Calculated properties

Formula; Case; Method; Remark; Result
reaction CoCl2* + SiI3* → CoCl* + SiClI3* on the Co/Si-terminated CoSi(100) surface; -; RPBE//rev-vdW-DF2; "this method puts whole depositions too far uphill; an adsorbate has partly split"; reaction energy (each species adsorbed separately) 0.61 eV
bare Ru(0001) slab; "reaction [C3H8N]* + HfCl4 → Cl* + [C3H8N]HfCl3* at a full inhibitor layer of trimethylamine (bound by NMe3 → C3H8N* + ½ H2; 3.2 per nm²), 1.57 nm² cell"; r²SCAN+rVV10; not checked against measurements; reaction energy (from the separated reactants to the adsorbed products) -1.44 eV
the reaction HCHO* → HCO* + H* on Al-terminated γ-TiAl(110); -; r²SCAN+rVV10//rev-vdW-DF2; "not checked against measurements; the slab's lower magnetic state isn't used"; reaction energy (each species adsorbed separately) -0.01 eV
otherwise H-capped (0001) surface of the 4H polytype of SiC; reaction Br* + H* → HBr(g) (recombinative desorption) at two neighbouring top atoms (Si-Br and Si-H), 0.98 nm² cell; RPBE//r²SCAN+rVV10; not checked against measurements; reaction energy (to the separated products) 3.43 eV